HSE predicts that Al4Se5S (space group Cm) has a mean electron effective mass of 0.37 m_e.